Relaxed structures from a DFT study of interstitial Zr at the 30° Shockley partial in Si (Fd-3m)

They can include metastable forms and reference structures, such as a clean host or a free molecule. Learned potentials proposed many of the starting structures, and made any amorphous part.

The defect in the dipole's cell (Si576Zr, charge -1, net moment 1 μB), relaxed in r2SCAN:
577
Lattice="20.5541 -18.8822 0.9265 19.5229 18.8822 -0.7957 0 0 15.3992" pbc="T T T"
Si 11.998 9.028 -0.308
Si 27.568 9.823 -0.267
Si 25.377 6.682 -0.18
Si 25.359 9.028 -0.187
Si 14.237 9.811 -0.197
Si 14.267 12.178 -0.175
Si 16.55 3.532 -0.083
Si 23.221 3.535 -0.072
Si 16.5 5.888 -0.149
Si 23.17 5.887 -0.127
Si 18.725 6.669 -0.122
Si 18.708 9.026 -0.137
Si 20.931 9.809 -0.135
Si 20.942 12.166 -0.107
Si 16.507 12.956 -0.113
Si 23.161 12.953 -0.134
Si 23.198 15.309 -0.069
Si 21.015 2.742 -0.045
Si 16.568 15.316 -0.041
Si 18.809 16.108 -0.021
Si 12.381 -0.412 0.141
Si 18.914 -0.398 0.086
Si 14.552 0.388 0.071
Si 21.118 0.389 0.068
Zr 30.361 -1.099 0.233
Si 12.425 -2.78 0.265
Si 25.759 -2.749 0.26
Si 28.075 -6.659 0.406
Si 10.29 -6.036 0.433
Si 10.287 -3.728 0.435
Si 30.337 -5.926 0.532
Si 8.05 -6.727 0.553
Si 30.474 -3.599 0.642
Si 5.882 -2.772 0.668
Si 5.955 -0.39 0.845
Si 32.701 -2.767 0.875
Si 3.792 0.412 0.935
Si 32.803 -0.351 1.145
Si 39.555 -0.406 1.062
Si 37.364 0.397 1.104
Si 4.066 2.767 1.158
Si 6.334 3.533 1.241
Si 6.379 5.898 1.319
Si 33.102 3.587 1.414
Si 33.127 5.93 1.467
Si 8.629 6.65 1.521
Si 28.699 6.71 1.606
Si 28.688 9.049 1.628
Si 10.888 9.827 1.599
Si 9.188 -0.625 1.716
Si 10.951 2.694 1.681
Si 30.889 2.85 1.677
Si 13.138 5.878 1.685
Si 26.5 5.897 1.729
Si 15.36 9.03 1.741
Si 24.253 9.804 1.748
Si 24.344 2.745 1.85
Si 13.175 3.515 1.764
Si 26.539 3.543 1.769
Si 19.841 5.882 1.811
Si 15.369 6.668 1.761
Si 22.058 6.666 1.799
Si 22.038 9.019 1.786
Si 17.592 9.811 1.785
Si 17.612 12.17 1.814
Si 24.255 12.152 1.773
Si 19.841 12.956 1.828
Si 24.474 0.392 1.948
Si 17.679 2.743 1.865
Si 19.895 3.528 1.869
Si 19.894 15.313 1.898
Si 22.118 16.11 1.879
Si 15.598 -0.402 2.044
Si 22.269 -0.399 1.987
Si 28.667 -0.318 2.015
Si 11.247 0.368 2.037
Si 17.802 0.391 2.007
Si 17.965 -16.116 2.084
Si 20.19 -15.318 2.07
Si 20.241 -12.961 2.145
Si 20.179 -3.535 2.116
Si 15.726 -2.756 2.129
Si 22.395 -2.751 2.123
Si 15.816 -12.167 2.196
Si 22.471 -12.174 2.164
Si 15.82 -9.816 2.224
Si 22.491 -9.813 2.196
Si 18.036 -9.029 2.189
Si 24.725 -9.03 2.246
Si 18.016 -6.676 2.179
Si 24.72 -6.664 2.226
Si 13.572 -5.909 2.241
Si 20.233 -5.89 2.171
Si 13.529 -3.555 2.191
Si 26.935 -3.503 2.216
Si 11.387 -9.07 2.344
Si 26.954 -5.869 2.309
Si 9.172 -2.885 2.326
Si 29.205 -9.849 2.409
Si 11.377 -6.731 2.368
Si 29.175 -2.696 2.386
Si 30.83 0.616 2.365
Si 31.469 -6.679 2.502
Si 6.945 -5.956 2.497
Si 6.965 -3.618 2.543
Si 33.714 -5.898 2.669
Si 7.259 0.367 2.694
Si 33.814 -3.531 2.786
Si 36.056 -2.766 2.838
Si 2.722 -0.403 2.853
Si 0.532 0.401 2.902
Si 36.23 -0.4 3.001
Si 34.038 0.406 3.08
Si 7.479 2.708 3.149
Si 34.187 2.773 3.3
Si 32.026 6.707 3.415
Si 9.749 3.434 3.538
Si 9.755 5.825 3.481
Si 29.783 6.023 3.547
Si 12 9.021 3.549
Si 29.778 3.716 3.555
Si 11.992 6.643 3.587
Si 27.583 9.807 3.581
Si 14.318 2.735 3.73
Si 27.633 2.794 3.711
Si 16.494 5.883 3.702
Si 23.18 5.882 3.721
Si 18.72 6.667 3.728
Si 25.391 6.674 3.664
Si 18.707 9.024 3.711
Si 25.368 9.024 3.659
Si 14.236 9.813 3.656
Si 20.931 9.81 3.714
Si 14.26 12.183 3.68
Si 20.948 12.167 3.741
Si 16.503 12.957 3.743
Si 23.17 12.957 3.712
Si 21.023 2.742 3.802
Si 16.543 3.525 3.768
Si 23.231 3.528 3.774
Si 16.579 15.316 3.83
Si 23.22 15.314 3.775
Si 18.809 16.109 3.845
Si 18.953 -0.397 3.924
Si 25.499 -0.402 3.932
Si 21.155 0.389 3.906
Si 27.658 0.436 3.942
Si 21.276 -16.114 3.989
Si 16.878 -15.317 4.033
Si 23.518 -15.319 4.016
Si 19.056 -2.751 4.029
Si 12.229 -0.43 4.046
Si 14.44 0.385 3.95
Si 16.914 -12.961 4.103
Si 23.576 -12.96 4.093
Si 19.134 -12.173 4.079
Si 19.146 -9.816 4.111
Si 21.37 -9.031 4.117
Si 21.353 -6.675 4.104
Si 16.903 -5.895 4.104
Si 23.579 -5.894 4.135
Si 16.849 -3.542 4.053
Si 23.533 -3.536 4.068
Si 12.416 -2.776 4.121
Si 25.758 -2.745 4.107
Si 25.819 -12.184 4.161
Si 12.508 -9.843 4.239
Si 25.846 -9.816 4.185
Si 14.712 -9.034 4.159
Si 14.693 -6.684 4.153
Si 28.087 -9.035 4.305
Si 28.1 -6.656 4.261
Si 10.247 -5.918 4.289
Si 10.227 -3.557 4.297
Si 30.366 -3.465 4.321
Si 8.048 -6.728 4.404
Si 30.341 -5.848 4.38
Si 5.923 -2.79 4.51
Si 6.136 -0.428 4.632
Si 32.642 -2.73 4.671
Si 3.929 0.394 4.738
Si 30.882 0.589 4.772
Si 39.476 -0.402 4.936
Si 32.958 -0.395 5.013
Si 37.273 0.4 4.987
Si 4.085 2.758 4.997
Si 6.348 3.522 5.074
Si 33.122 3.608 5.249
Si 6.387 5.891 5.16
Si 33.133 5.945 5.321
Si 30.919 2.857 5.382
Si 8.633 6.648 5.367
Si 10.881 9.836 5.445
Si 10.924 2.68 5.546
Si 13.129 5.865 5.541
Si 28.693 6.721 5.508
Si 28.686 9.057 5.505
Si 13.16 3.498 5.62
Si 26.525 3.555 5.64
Si 26.493 5.907 5.593
Si 15.362 6.659 5.611
Si 22.059 6.665 5.643
Si 15.359 9.022 5.589
Si 22.038 9.018 5.633
Si 17.592 9.806 5.634
Si 24.251 9.805 5.591
Si 24.252 12.151 5.623
Si 17.682 2.744 5.709
Si 24.332 2.746 5.714
Si 19.896 3.528 5.714
Si 19.843 5.882 5.657
Si 17.616 12.165 5.66
Si 19.845 12.954 5.674
Si 19.91 15.312 5.746
Si 22.134 16.112 5.722
Si 15.63 -0.403 5.848
Si 28.956 -0.381 5.758
Si 17.825 0.392 5.827
Si 17.949 -16.116 5.945
Si 20.179 -15.319 5.927
Si 22.235 -0.402 5.866
Si 24.426 0.392 5.851
Si 20.233 -12.961 5.998
Si 15.822 -12.16 6.043
Si 22.464 -12.173 6.017
Si 22.487 -9.813 6.046
Si 18.037 -9.028 6.041
Si 18.014 -6.675 6.032
Si 20.231 -5.891 6.023
Si 13.533 -3.559 6.039
Si 20.176 -3.537 5.967
Si 15.728 -2.756 5.968
Si 22.393 -2.754 5.973
Si 11.095 0.348 5.987
Si 15.822 -9.811 6.075
Si 24.721 -9.032 6.097
Si 24.716 -6.67 6.075
Si 13.576 -5.912 6.082
Si 26.921 -3.516 6.07
Si 11.388 -9.073 6.17
Si 11.38 -6.736 6.169
Si 26.951 -5.882 6.157
Si 29.16 -2.709 6.161
Si 29.205 -9.851 6.257
Si 31.452 -6.667 6.34
Si 9.149 -2.875 6.303
Si 6.94 -5.959 6.351
Si 6.949 -3.622 6.421
Si 33.697 -5.899 6.525
Si 33.74 -3.53 6.612
Si 2.775 -0.4 6.644
Si 7.101 0.396 6.643
Si 36.004 -2.766 6.679
Si 0.577 0.401 6.702
Si 36.155 -0.399 6.913
Si 9.148 -0.622 6.957
Si 33.946 0.42 7.021
Si 7.452 2.726 7.018
Si 34.155 2.781 7.159
Si 9.748 5.831 7.334
Si 32.026 6.712 7.269
Si 9.735 3.443 7.393
Si 29.845 3.539 7.389
Si 29.827 5.901 7.388
Si 11.987 6.646 7.436
Si 11.996 9.025 7.394
Si 27.567 9.826 7.434
Si 16.501 5.886 7.55
Si 25.372 6.691 7.512
Si 25.357 9.035 7.507
Si 14.236 9.809 7.501
Si 14.262 12.176 7.523
Si 14.332 2.733 7.577
Si 27.649 2.768 7.554
Si 16.55 3.53 7.616
Si 23.215 3.533 7.628
Si 23.167 5.887 7.572
Si 18.725 6.667 7.576
Si 18.71 9.024 7.561
Si 20.933 9.808 7.563
Si 20.945 12.164 7.591
Si 16.505 12.953 7.585
Si 23.163 12.954 7.562
Si 23.205 15.309 7.629
Si 27.823 0.418 7.677
Si 21.009 2.743 7.654
Si 16.566 15.312 7.66
Si 18.809 16.107 7.68
Si 21.288 -16.114 7.831
Si 12.381 -0.412 7.841
Si 18.908 -0.399 7.786
Si 25.616 -0.397 7.751
Si 14.553 0.387 7.77
Si 21.109 0.389 7.768
Si 16.859 -15.319 7.891
Si 23.53 -15.322 7.856
Si 23.581 -12.962 7.936
Si 19.13 -12.175 7.932
Si 16.836 -3.539 7.902
Si 23.531 -3.535 7.917
Si 19.041 -2.752 7.876
Si 16.907 -12.962 7.957
Si 25.824 -12.191 8.005
Si 19.145 -9.817 7.961
Si 25.847 -9.822 8.033
Si 14.706 -9.037 8.011
Si 21.369 -9.032 7.968
Si 14.682 -6.687 8.006
Si 21.355 -6.674 7.953
Si 16.892 -5.894 7.955
Si 23.581 -5.892 7.984
Si 12.425 -2.78 7.965
Si 25.758 -2.747 7.957
Si 12.492 -9.823 8.092
Si 28.091 -6.659 8.112
Si 10.291 -6.037 8.132
Si 10.287 -3.728 8.134
Si 28.086 -9.039 8.154
Si 30.327 -5.837 8.223
Si 30.325 -3.445 8.166
Si 8.05 -6.725 8.253
Si 5.887 -2.772 8.367
Si 32.603 -2.724 8.537
Si 5.961 -0.39 8.536
Si 3.799 0.413 8.622
Si 39.558 -0.406 8.752
Si 37.366 0.396 8.798
Si 4.068 2.767 8.855
Si 6.335 3.533 8.94
Si 32.829 -0.381 8.965
Si 6.379 5.897 9.018
Si 33.115 3.602 9.131
Si 33.132 5.942 9.175
Si 8.628 6.65 9.221
Si 28.699 6.717 9.309
Si 28.689 9.055 9.33
Si 10.878 9.842 9.29
Si 9.188 -0.625 9.414
Si 10.951 2.694 9.381
Si 30.907 2.867 9.362
Si 13.139 5.875 9.384
Si 26.492 5.925 9.421
Si 15.362 9.025 9.437
Si 24.251 9.81 9.444
Si 13.176 3.513 9.464
Si 26.526 3.582 9.46
Si 19.84 5.883 9.511
Si 15.369 6.665 9.459
Si 22.056 6.668 9.498
Si 22.037 9.021 9.485
Si 17.593 9.808 9.482
Si 17.614 12.167 9.509
Si 24.255 12.156 9.47
Si 19.843 12.954 9.524
Si 17.676 2.743 9.565
Si 24.34 2.751 9.551
Si 19.891 3.528 9.569
Si 19.9 15.311 9.593
Si 22.124 16.11 9.575
Si 15.595 -0.402 9.744
Si 22.261 -0.397 9.685
Si 28.826 -0.37 9.676
Si 11.247 0.367 9.737
Si 17.798 0.39 9.708
Si 24.464 0.396 9.652
Si 17.965 -16.118 9.786
Si 20.19 -15.319 9.77
Si 20.239 -12.962 9.845
Si 20.166 -3.536 9.808
Si 15.726 -2.756 9.828
Si 22.377 -2.75 9.811
Si 15.821 -12.161 9.899
Si 22.469 -12.177 9.864
Si 15.821 -9.812 9.926
Si 22.487 -9.817 9.896
Si 18.037 -9.028 9.889
Si 24.72 -9.037 9.946
Si 18.014 -6.675 9.878
Si 24.709 -6.674 9.926
Si 13.572 -5.908 9.941
Si 20.23 -5.89 9.869
Si 13.528 -3.554 9.891
Si 26.902 -3.523 9.927
Si 11.388 -9.067 10.046
Si 26.941 -5.886 10.008
Si 9.175 -2.884 10.026
Si 29.129 -2.703 10.025
Si 30.902 0.601 9.961
Si 29.203 -9.85 10.108
Si 11.377 -6.729 10.069
Si 31.45 -6.657 10.182
Si 6.945 -5.954 10.197
Si 6.967 -3.616 10.244
Si 33.703 -5.909 10.366
Si 33.747 -3.546 10.448
Si 7.258 0.367 10.392
Si 36.018 -2.777 10.517
Si 2.74 -0.404 10.54
Si 0.556 0.4 10.585
Si 36.302 -0.421 10.716
Si 34.135 0.377 10.812
Si 7.48 2.707 10.848
Si 34.201 2.756 11.004
Si 32.03 6.714 11.121
Si 9.749 3.434 11.237
Si 9.755 5.825 11.18
Si 29.79 6.023 11.244
Si 11.997 9.025 11.238
Si 29.794 3.715 11.253
Si 11.991 6.646 11.281
Si 14.237 9.808 11.35
Si 27.582 9.811 11.283
Si 14.317 2.734 11.431
Si 27.625 2.841 11.386
Si 16.494 5.883 11.402
Si 23.178 5.888 11.42
Si 18.72 6.667 11.428
Si 25.384 6.692 11.361
Si 18.707 9.025 11.411
Si 25.364 9.037 11.357
Si 20.931 9.811 11.413
Si 14.262 12.174 11.372
Si 20.948 12.168 11.44
Si 16.504 12.951 11.436
Si 23.169 12.956 11.412
Si 27.663 0.499 11.517
Si 21.022 2.745 11.502
Si 16.542 3.526 11.469
Si 23.228 3.534 11.475
Si 16.566 15.31 11.51
Si 23.22 15.313 11.475
Si 18.804 16.106 11.529
Si 18.951 -0.396 11.624
Si 25.52 -0.388 11.623
Si 21.153 0.391 11.607
Si 21.282 -16.114 11.686
Si 16.885 -15.319 11.737
Si 23.522 -15.318 11.714
Si 19.055 -2.75 11.728
Si 12.227 -0.43 11.747
Si 14.439 0.385 11.652
Si 16.917 -12.962 11.805
Si 23.578 -12.959 11.792
Si 19.136 -12.173 11.78
Si 19.145 -9.817 11.811
Si 21.368 -9.032 11.817
Si 21.349 -6.675 11.803
Si 16.904 -5.893 11.805
Si 23.572 -5.892 11.832
Si 16.849 -3.541 11.753
Si 23.501 -3.534 11.753
Si 12.418 -2.776 11.823
Si 25.713 -2.742 11.794
Si 25.82 -12.184 11.86
Si 12.511 -9.837 11.942
Si 25.846 -9.816 11.885
Si 14.714 -9.031 11.861
Si 14.694 -6.682 11.854
Si 28.086 -9.033 12.004
Si 28.094 -6.654 11.961
Si 10.247 -5.915 11.99
Si 10.228 -3.554 11.998
Si 30.333 -3.436 12.005
Si 8.048 -6.725 12.105
Si 30.331 -5.829 12.07
Si 5.923 -2.79 12.21
Si 6.136 -0.428 12.332
Si 32.63 -2.742 12.374
Si 3.929 0.394 12.437
Si 30.95 0.583 12.425
Si 39.535 -0.409 12.623
Si 33.015 -0.415 12.714
Si 37.356 0.392 12.675
Si 4.086 2.758 12.697
Si 6.349 3.522 12.774
Si 6.388 5.891 12.86
Si 33.128 3.592 12.952
Si 33.137 5.934 13.021
Si 30.926 2.838 13.084
Si 8.633 6.65 13.066
Si 10.884 9.836 13.136
Si 10.923 2.68 13.246
Si 13.128 5.868 13.238
Si 28.696 6.719 13.206
Si 28.689 9.056 13.203
Si 28.909 -0.365 13.306
Si 13.159 3.5 13.319
Si 26.523 3.583 13.323
Si 26.488 5.925 13.284
Si 15.362 6.661 13.311
Si 22.059 6.668 13.345
Si 15.358 9.024 13.288
Si 22.037 9.02 13.333
Si 17.591 9.807 13.333
Si 24.251 9.804 13.296
Si 24.25 12.151 13.326
Si 17.683 2.745 13.411
Si 24.338 2.752 13.409
Si 19.898 3.529 13.416
Si 19.843 5.884 13.358
Si 17.614 12.166 13.359
Si 19.844 12.954 13.373
Si 19.902 15.312 13.439
Si 22.129 16.111 13.419
Si 15.631 -0.402 13.549
Si 17.826 0.392 13.529
Si 24.439 0.398 13.544
Si 17.964 -16.121 13.643
Si 20.187 -15.318 13.625
Si 22.243 -0.397 13.561
Si 20.238 -12.961 13.697
Si 15.823 -12.162 13.744
Si 22.466 -12.172 13.717
Si 22.487 -9.814 13.746
Si 18.038 -9.028 13.741
Si 18.015 -6.675 13.733
Si 20.231 -5.89 13.723
Si 13.536 -3.558 13.74
Si 20.175 -3.535 13.667
Si 26.855 -3.509 13.738
Si 15.732 -2.756 13.671
Si 22.389 -2.75 13.673
Si 29.02 -2.639 13.742
Si 11.092 0.348 13.688
Si 15.822 -9.813 13.776
Si 24.719 -9.031 13.796
Si 24.71 -6.669 13.772
Si 13.577 -5.91 13.783
Si 26.94 -5.874 13.849
Si 11.388 -9.069 13.87
Si 11.38 -6.733 13.869
Si 29.205 -9.848 13.955
Si 31.464 -6.664 14.016
Si 9.147 -2.873 14.004
Si 6.938 -5.959 14.052
Si 6.947 -3.621 14.122
Si 33.711 -5.906 14.219
Si 33.756 -3.544 14.305
Si 7.095 0.396 14.347
Si 36.017 -2.769 14.364
Si 2.782 -0.401 14.35
Si 0.588 0.399 14.411
Si 36.241 -0.411 14.577
Si 9.144 -0.621 14.66
Si 34.056 0.388 14.685
Si 7.45 2.726 14.719
Si 34.169 2.757 14.853
Si 9.747 5.832 15.033
Si 32.026 6.709 14.964
Si 9.734 3.444 15.093
Si 29.85 3.528 15.09
Si 29.83 5.892 15.084
Si 11.987 6.649 15.134
Si 27.646 2.789 15.223
Si 27.804 0.458 15.329
Si 14.332 2.735 15.276
Si 25.626 -0.403 15.443
Si 21.292 -16.115 15.531
Si 16.862 -15.325 15.585
Si 23.531 -15.322 15.556
Si 23.582 -12.962 15.636
Si 19.131 -12.175 15.631
Si 16.841 -3.539 15.605
Si 23.532 -3.528 15.619
Si 19.049 -2.751 15.581
Si 16.91 -12.967 15.655
Si 25.824 -12.191 15.705
Si 19.147 -9.818 15.661
Si 25.845 -9.821 15.731
Si 14.707 -9.038 15.711
Si 21.371 -9.03 15.668
Si 14.684 -6.687 15.706
Si 21.358 -6.672 15.653
Si 16.894 -5.893 15.656
Si 23.584 -5.886 15.684
Si 12.493 -9.825 15.789
Si 28.084 -9.041 15.853
